First-principles data

Experimentally, BaCO3 (witherite, Pnma) has a formation enthalpy of -1216.3 kJ/mol (298 K). r2SCAN meta-GGA predicts that monoclinic BaCO3 has an E_f of -2.4 eV atom⁻¹.
DFT (PBE) predicts that Cr2ScCsS5 in C2/m, No. 12 has a max. atomic moment of 2.67 μ_B, a volume magnetization μ0M of 0.18 T and a ferromagnetic stabilization energy relative to the lowest competing magnetic order of -4 meV per magnetic atom.
HSEsol predicts that SnIn4TeBr4 in Immm, No. 71 has an E_f of -0.6 eV atom⁻¹.
r2SCAN meta-GGA gives Ru2Fe3Na5O10 in C2/m, No. 12 (remark: the magnetic order is undecided) a max. atomic moment of 3.89 μ_B, a volume magnetization μ0M of 0.00 T, an abs(P(EF)) of 0.0 % and a ferromagnetic stabilization energy relative to the lowest competing magnetic order of -1 meV per magnetic atom.